| crystal | symmetry | system | functional | remark | result |
|---|---|---|---|---|---|
| gas-phase dissociative electron attachment e⁻ + SnMe(NMe2)2 → SnMe(NMe2) + NMe2⁻ | - | - | r²SCAN-D4//ωB97X-D3(BJ) | not checked against measurements | thermochemical threshold at 0 K 0.62 eV |
| monoclinic HfO2 | P21/c | interstitial Mo, charge +1, spin 1/2, about C1 symmetry, nucleus: Hf with 7 O at 2.04 to 2.26 Å, 4.93 Å from the atom with the most spin | PBEsol on HSE06 geometries | - | atomic spin population (Voronoi partitioning) 0.007 electrons |
| diamond cubic Si | Fd-3m | vacancy of Si next to interstitial O, charge +1, spin 1/2, about C2v symmetry, nucleus: Si with 4 Si at 2.33 to 2.38 Å, 2.33 Å from the atom with the most spin, mean of 2 alike | PBEsol on HSE06 geometries | another electronic state than HSE06's | atomic spin population (Voronoi partitioning) 0.005 electrons |
| gas-phase dissociation Si(NH2)(NMe2) → Si(NMe2) + NH2 | - | - | CCSD(T)//ωB97X-D3(BJ) | not checked against measurements | BDE at 0 K 4.18 eV |
| non-crystalline InGaZnO4 carrying 6.9 OH per nm² of surface | - | surface Ga atom (bonded to 4 O, and to N of the adsorbate; 0.7 Å below the adsorbate-free surface's top heavy atom) beside intact adsorbed HfCp(NMe2)3, adsorbed at a surface density of 0.86 × 10¹⁴ per cm² | r²SCAN ΔSCF on r²SCAN+rVV10 geometries | its lab check passed, but had no case like this; one small patch, and a learned potential made the glass; the surface is metastable, as it has a lower form | Ga 2p3/2 relative binding energy (substrate line set to zero) 0.05 eV; Ga 2p3/2 CLS in the initial-state approximation, relative to the substrate peak -0.16 eV; relaxation contribution to the Ga 2p3/2 chemical shift with respect to the substrate peak 0.21 eV |
| atomic Cl adsorbed on amorphous Si3N4 with 4.3 NH2 and 4.3 NH per nm² | - | adsorbate surface density 0.86 × 10¹⁸ m⁻² | rev-vdW-DF2//r²SCAN+rVV10 | not checked against measurements; one small patch, and a learned potential made the glass; the surface is metastable, as it has a lower form; a bond of the surface opens | adsorption energy E_ads (negative = exothermic) -2.42 eV; E_ads (vs. ½ Cl2) -1.00 eV |
| substitutional N at the O site in a-InGaZnO with In:Ga:Zn = 2:1:1 | - | site: O, original bonds: O–In 2.02 Å, O–In 2.06 Å, O–In 2.12 Å | HSE06 | a learned potential made the glass; not checked against measurements, and a related check on crystals missed; a single hole may be bound too weakly; one site in one model | E_CBM - E(1+/0) 0.30 eV; E_CBM - E(0/1−) 0.64 eV; E(1+/0) - E_VBM 1.82 eV; E(0/1−) - E_VBM 1.48 eV |
| cubic NiSi2 (nickel disilicide) | Fm-3m, #225 | 1/2[1-10](111) slip, cut at d = 1.58 Å, in-plane biaxial strain ε_∥ = +2% (tension positive) | r2SCAN | not checked against measurements | unstable SFE with both in-plane and out-of-plane relaxation 748 mJ/m²; fractional slip displacement at the energy maximum, with lateral as well as normal relaxation 0.29 |
| the reaction SiHF2* → SiF2* + H* on Si-terminated Mo3Si(110) | - | - | harmonic transition-state theory on RPBE//rev-vdW-DF2 | - | log10 of the forward rate coefficient in s⁻¹ at 200 °C 8.9; log10 of the forward rate coefficient in s⁻¹ at 300 °C 9.7; log10 of the forward rate coefficient in s⁻¹ at 400 °C 10.2; log10 of the reverse rate constant in s⁻¹ at 300 °C, per site at unit coverages 12.5 |
| interstitial hydrogen in amorphous indium gallium oxide (In:Ga = 3:1) | - | - | r2SCAN | a learned potential made the glass; not checked against measurements; the RPA puts such levels lower in energy | standard deviation σ over samples of the transition energy level ε(+1/-1), based on the energetically preferred site of each charge state, with q = -1 limited to hydride geometries 0.12 eV |
| a 5-atom Ru cluster on Ta(110) | - | lowest heaped or upright form | r²SCAN+rVV10 | - | min. d(Ru–Ru), intracluster 2.45 Å; nearest-neighbor distance to a surface Ta atom 2.45 Å; Σq_Bader over the cluster atoms -2.85 e; m_s of the cluster (Hirshfeld, net) 4.6 μ_B; adhesion energy relative to the free cluster frozen in its supported geometry (positive = bound) 18.43 eV |
| EtSH adsorbed on bare α-quartz SiO2(0001), closed by siloxane bridges | - | molecular adsorbate, areal density 0.70 nm⁻² | r²SCAN+rVV10 | - | shortest nonbonded distance from H of the adsorbed species to O of the substrate surface 2.55 Å |
| H at the coincidence interface of Ru(0001) with Ti(0001) | - | one solute atom per 1.01 nm², matched at 16:13 surface cells, rotated by 13.9°, Ti strained by 2.2% and 2.2% | r2SCAN | this method missed its lab check; an idealized interface, with no sites tried inside the Ti; the conductor would break within itself first | effect of solute on work of separation, per solute atom, Rice-Wang (positive = cohesion-enhancing, negative = embrittling), Ru-side fracture surface carrying the solute 0.12 eV; Δ(2γ_int), solute on the Ru fracture surface 0.02 J m-2 |
| Si0.5Ge0.5(100)(2×1) at 1 ML H coverage (one H on each dimer atom) | - | reaction Si-H* + aniline → Si-NHPh* + H2, at a gas pressure of 10 Pa, in a 1.22 nm² simulation cell | transition-state theory on ωB97M-V//r²SCAN+rVV10 | not checked against measurements; one random arrangement of the alloy | log10 of the rate coefficient for desorption of the gaseous product in s⁻¹ at 250 °C 12.7 |
| bare NiSi(010), in the setting Pnma, whose b is the shortest axis versus amorphous SiO2 with 4.1 OH per nm² | - | initial uptake of tricarbonyl(trimethylenemethane)ruthenium with no inhibitor, P_prec = 10 Pa | transition-state theory on r²SCAN+rVV10 (no better than guessing on published processes) | this method missed its lab check on sticking probabilities; first steps on ideal surfaces, not a film's selectivity; one patch of a glass that a learned potential made; the reference surface relaxed to a lower form; the slab has a lower form; this approach missed its lab check on selectivity; uptake on NiSi(010) may be too high | decades of uptake selectivity, NiSi(010) over SiO2, at 150 °C 7.6 |
| diamond-cubic germanium | - | F–H defect pair (F_i–H_i), at the measured lattice, charge 0, C3v symmetry, local vibrational mode: the 2nd highest of 3, mainly a stretch of Ge-F | RPBE | the structure may be metastable in r2SCAN | harmonic mode frequency ω (64-site supercell, Brillouin zone sampled at one point) 391 1/cm |
| cubic Cu (copper) | Fm-3m, #225 | substitutional As impurity (As_Cu) | LAK + defect scattering theory | - | residual resistivity increase per at.% of defects, dilute limit 6.53 μΩ cm per at.% |
| the gas-phase reaction SiH3I → SiH2 + HI | - | - | PBE0-D3(BJ) | - | imaginary frequency of the transition state (absolute value) 592 1/cm; length of the Si-H bond being cleaved at the first-order saddle point 2.435 Å; length of the Si-I bond being cleaved at the first-order saddle point 2.965 Å; r‡(I···H), forming 1.634 Å |
| TiN (100), bare | - | HfCl4 adsorbed on a full inhibitor layer of 3-hexyne (bound by hexyne → C6H9* + ½ H2; 2.8 per nm²), less one molecule per cell,, 1.78 nm² surface unit cell | transition-state theory on rev-vdW-DF2//r²SCAN+rVV10 | not checked against measurements; its electronic state is in doubt; with estimated vibrations | Arrhenius activation energy for molecular desorption (250 °C) 1.56 eV; log10 of the rate constant for non-dissociative desorption in s⁻¹ at 150 °C -0.6; log10 of the rate constant for non-dissociative desorption in s⁻¹ at 250 °C 2.9; log10 of the rate constant for non-dissociative desorption in s⁻¹ at 350 °C 5.3 |
| gaseous FeF2(CO)3⁻ | - | doublet, anion of: tricarbonyldifluoroiron | PBE0-D3(BJ)//ωB97X-D3(BJ) | the quartet is spin-contaminated, so the true gap may differ much; a ground state's spin is unsure | electronic energy of the quartet relative to the doublet 0.26 eV |
| a-In-Ga-O (cation ratio In:Ga = 1:2) | - | In atom (neighbours O at 2.05, 2.12, 2.13, 2.13 and 2.32 Å; nearest metal In at 3.35 Å; 3.89 Å from the defect) at an O vacancy holding one H (charge 0; as H on metal; the missing O was bonded to 3 In and 1 Ga; nearest metals Ga at 1.8 Å, In at 2.2 Å, In at 2.4 Å, In at 2.8 Å and Ga at 3.0 Å) | LAK on r²SCAN geometries | a learned potential made the glass; this form is never the stable one in HSE06 | site-projected s spin magnetisation (PAW sphere) 0.002 electrons; on-site p spin magnetisation within the PAW radius 0.002 electrons; spin-up minus spin-down d occupation in the atom's PAW sphere 0.000 electrons |
| perovskite SrTiO3 with 3 Ba for Sr in 4 formula units | - | lowest arrangement found, (001) film at -3% biaxial strain, space group P4mm | HSE06 on r²SCAN+rVV10 geometries | not checked against measurements; for one orientation of the dopants | calculated electronic band gap 3.4 eV |
| gaseous BOBr | - | name: bromooxoboron | ωB97X-D3(BJ) | - | distance between the boron and oxygen atoms 1.204 Å; distance between the boron and bromine atoms 1.840 Å; angle between the B–Br and B–O bonds 180 degrees |
| In2O3 (amorphous) | - | O atom (bonded to 4 In at 2.11 to 2.44 Å), quenched sample no. 4, free of defects | LAK on r²SCAN geometries | such values missed their lab check; a learned potential made the glass | ¹⁷O NMR quadrupolar coupling parameter C_Q -2.71 MHz |
| HfO2 on In-terminated InAs(001) | - | O atom (bonded to 3 Hf at 1.94 to 2.09 Å; 5.5 Å into the amorphous HfO2 from the interface) in a stack | r²SCAN ΔSCF on HSE06 geometries | atoms' shifts narrowly missed their lab check; one small model of the interface | oxygen 1s binding energy minus its average over the interior of the amorphous HfO2 layer -0.11 eV |
| bare (101)-oriented anatase TiO2 substrate | - | ordered monolayer of the amine C10H6F17N (R-NH2 → RNH2*, R = 1H,1H,2H,2H-perfluorodecyl) | rev-vdW-DF2 | this kind of calculation missed its lab check | energetically most favorable coverage on a per-molecule basis (out of 2.07, 2.58 and 3.45) 2.07 molecules/nm² |
| 4H-carborundum | P63mc, #186 | Si interstitial (Si_i), 4H polytype, charge +2, C3v symmetry, atom: the defect's Si, with 3 C and 6 Si as neighbours | PBEsol at r²SCAN's lattice | - | highest local vibrational mode (LVM) frequency with only this atom allowed to move 523 1/cm |
| Sc substituting for Al at the coincidence interface of Al3Sc(111) with N-terminated WC-type TaN(0001) | - | most stable configuration, interfacial area of 0.87 nm² per antisite, 1:4 surface-cell matching, rotated 0°, strains of -1.6% and -1.6% applied to TaN | r2SCAN | an idealized interface, with no sites tried inside the TaN | closest Sc-N contact of the antisite atom 2.10 Å; closest Sc-Al contact of the antisite atom 2.87 Å; Hirshfeld-derived magnetic moment on the antisite Sc atom 0.00 μ_B; Voronoi volume at the Sc antisite site 13.7 Å³ |
| hexagonal Y (yttrium) | P63/mmc, #194 | 1/3[2-1-10](0001) slip | RPBE on r²SCAN geometries | not checked against measurements | unstable SFE with out-of-plane relaxation only 361 mJ/m² |
| adsorbed NHN on Ru(10-11) | - | - | rev-vdW-DF2 | - | Bader charge on the adsorbate (net) -0.83 e; work function shift on adsorption at 1 adsorbate per 0.93 nm² -0.29 eV; upper end of the adsorbate's harmonic vibrational spectrum 3345 1/cm |
| cubic C (carbon) | Fd-3m, #227 | vacancy–H defect pair (V_C–H_i), charge -2, spin 1/2, about Cs symmetry, nucleus: C with 4 C at 1.48 to 1.55 Å, 1.48 Å from the atom with the most spin, mean of 2 alike, the higher in isotropic coupling's size of 2 such | r²SCAN on HSE06 geometries | - | atomic spin population (Voronoi partitioning) -0.007 electrons |
| non-crystalline Ta2O5 with 4.7 surface OH per nm² | - | reaction O-Hf(C5H5)(NMe2)2* + H2O → O-Hf(C5H5)(NMe2)(OH)* + HNMe2 (co-reactant's ligand exchange; following O-H* + HfCp(NMe2)3 → O-Hf(C5H5)(NMe2)2* + HNMe2; the grafted Hf is bonded to one O of the surface), surface cell area 1.27 nm² | transition-state theory on rev-vdW-DF2//r²SCAN+rVV10 | r2SCAN+rVV10 missed its lab check on barriers; a higher saddle may lie on the way; a lower path may exist; one patch of a glass that a learned potential made; the barrier may be largely the molecule's release from another site; the products lie above the transition state | log₁₀ of the first-order rate constant for reaction from the adsorbed state, in s⁻¹, at 300 °C 8.4; log₁₀ of the first-order rate constant for reaction from the adsorbed state, in s⁻¹, at 400 °C 8.9 |